First-principles data

When triclinic C10H18CuN6S2 (P-1) is calculated with r²SCAN+rVV10, the electron occupation of the 1s subshell per hydrogen atom is 0.6, the barycentre of the filled part of the H 1s band referenced to the valence band edge Ev is -6.26 eV, the electron occupation of the 3p subshell per sulfur atom is 4.5 and the barycentre of the filled part of the S 3p band referenced to the valence band edge Ev is -2.80 eV.
We ran r²SCAN+U on Na2NiPuO6 (P21/c) and found that its electron occupation of the 3d subshell per nickel atom is 8.0, its barycentre of the filled part of the Ni 3d band referenced to the valence band edge Ev is -3.45 eV, its electron occupation of the 6d subshell per plutonium atom is 1.7, its barycentre of the filled part of the Pu 6d band referenced to the valence band edge Ev is -3.71 eV, its electron occupation of the 5f subshell per plutonium atom is 4.8 and its barycentre of the filled part of the Pu 5f band referenced to the valence band edge Ev is -2.28 eV.
We ran r2SCAN on BaCaZn2In2 (P-3m1) and found that its electron occupation of the 5p subshell per barium atom is 6.0, its normalized first moment of the occupied Ba 5p projected density of states about EF is -14.04 eV, its electron occupation of the 3d subshell per zinc atom is 10, its normalized first moment of the occupied Zn 3d projected density of states about EF is -7.31 eV, its electron occupation of the 5s subshell per indium atom is 1.6 and its normalized first moment of the occupied In 5s projected density of states about EF is -5.49 eV.
When PrRhO3 (Pnma) is calculated with r2SCAN, the electron occupation of the 5d subshell per praseodymium atom is 1.2, the barycentre of the filled part of the Pr 5d band referenced to the valence band edge Ev is -4.40 eV, the electron occupation of the 4d subshell per rhodium atom is 7.3, the barycentre of the filled part of the Rh 4d band referenced to the valence band edge Ev is -2.76 eV, the electron occupation of the 2p subshell per oxygen atom is 4.9 and the barycentre of the filled part of the O 2p band referenced to the valence band edge Ev is -4.01 eV.
We ran r2SCAN on triclinic CdSrAs2O7 (P-1) and found that its electron occupation of the 2p subshell per oxygen atom is 5.0 and its barycentre of the filled part of the O 2p band referenced to the valence band edge Ev is -2.16 eV.
We ran r2SCAN on orthorhombic GaMnB (Cmmm) and found that its electron occupation of the 2p subshell per boron atom is 2.7 and its normalized first moment of the occupied B 2p projected density of states about EF is -5.61 eV.
We ran r2SCAN on monoclinic ordered Sc3SiSe0.5S1.5 (C2/m) and found that its electron occupation of the 3d subshell per scandium atom is 1.9, its normalized first moment of the occupied Sc 3d projected density of states about EF is -3.04 eV, its electron occupation of the 3p subshell per silicon atom is 3.3, its normalized first moment of the occupied Si 3p projected density of states about EF is -2.07 eV, its electron occupation of the 4p subshell per selenium atom is 4.7 and its normalized first moment of the occupied Se 4p projected density of states about EF is -4.80 eV.
We ran r2SCAN on La2Ni5C3 (P4/mbm) and found that its electron occupation of the 5d subshell per lanthanum atom is 2.1, its normalized first moment of the occupied La 5d projected density of states about EF is -2.84 eV, its electron occupation of the 4f subshell per lanthanum atom is 0.2, its normalized first moment of the occupied La 4f projected density of states about EF is -2.08 eV, its electron occupation of the 3d subshell per nickel atom is 8.7 and its normalized first moment of the occupied Ni 3d projected density of states about EF is -2.14 eV.
We ran r2SCAN on cubic GaCuPtCo (F-43m) and found that its electron occupation of the 4s subshell per gallium atom is 1.2, its normalized first moment of the occupied Ga 4s projected density of states about EF is -7.75 eV, its electron occupation of the 4p subshell per gallium atom is 2.6 and its normalized first moment of the occupied Ga 4p projected density of states about EF is -4.37 eV.
We ran r2SCAN on Sr3AlSn2 (Pnma) and found that its electron occupation of the 3p subshell per aluminum atom is 2.5, its normalized first moment of the occupied Al 3p projected density of states about EF is -2.68 eV, its electron occupation of the 5s subshell per tin atom is 1.6, its normalized first moment of the occupied Sn 5s projected density of states about EF is -7.13 eV, its electron occupation of the 5p subshell per tin atom is 3.9 and its normalized first moment of the occupied Sn 5p projected density of states about EF is -1.67 eV.
When orthorhombic TaBi2LaO7 (Imma) is calculated with r2SCAN, the electron occupation of the 6p subshell per bismuth atom is 1.2, the barycentre of the filled part of the Bi 6p band referenced to the valence band edge Ev is -4.27 eV, the electron occupation of the 5d subshell per tantalum atom is 2.3, the barycentre of the filled part of the Ta 5d band referenced to the valence band edge Ev is -4.61 eV, the electron occupation of the 2p subshell per oxygen atom is 4.9 and the barycentre of the filled part of the O 2p band referenced to the valence band edge Ev is -3.08 eV.
When trigonal Sn4Pd9Sr2 (P-3m1) is calculated with r2SCAN, the electron occupation of the 4d subshell per palladium atom is 9.4, the normalized first moment of the occupied Pd 4d projected density of states about EF is -3.01 eV, the electron occupation of the 5s subshell per tin atom is 1.4, the normalized first moment of the occupied Sn 5s projected density of states about EF is -7.92 eV, the electron occupation of the 5p subshell per tin atom is 2.8 and the normalized first moment of the occupied Sn 5p projected density of states about EF is -3.35 eV.
When monoclinic Na5B2P3O13 (P21) is calculated with r2SCAN, the electron occupation of the 2p subshell per boron atom is 1.1, the barycentre of the filled part of the B 2p band referenced to the valence band edge Ev is -6.27 eV, the electron occupation of the 3p subshell per phosphorus atom is 1.1, the barycentre of the filled part of the P 3p band referenced to the valence band edge Ev is -4.98 eV, the electron occupation of the 2p subshell per oxygen atom is 5.0 and the barycentre of the filled part of the O 2p band referenced to the valence band edge Ev is -2.74 eV.
When orthorhombic Zn3Y2 (Fdd2) is calculated with r2SCAN, the electron occupation of the 4d subshell per yttrium atom is 2.5, the normalized first moment of the occupied Y 4d projected density of states about EF is -1.52 eV, the electron occupation of the 3d subshell per zinc atom is 9.9 and the normalized first moment of the occupied Zn 3d projected density of states about EF is -7.20 eV.
We ran r2SCAN on tetragonal CuFeSb (P4/nmm) and found that its electron occupation of the 3d subshell per iron atom is 6.8, its normalized first moment of the occupied Fe 3d projected density of states about EF is -2.86 eV, its electron occupation of the 3d subshell per copper atom is 9.7, its normalized first moment of the occupied Cu 3d projected density of states about EF is -3.32 eV, its electron occupation of the 5s subshell per antimony atom is 1.7 and its normalized first moment of the occupied Sb 5s projected density of states about EF is -9.79 eV.
We ran r2SCAN on BaTeO4 (I41/a) and found that its electron occupation of the 5p subshell per barium atom is 5.9, its barycentre of the filled part of the Ba 5p band referenced to the valence band edge Ev is -9.45 eV, its electron occupation of the 5s subshell per tellurium atom is 0.6, its barycentre of the filled part of the Te 5s band referenced to the valence band edge Ev is -7.63 eV, its electron occupation of the 5p subshell per tellurium atom is 1.4 and its barycentre of the filled part of the Te 5p band referenced to the valence band edge Ev is -3.73 eV.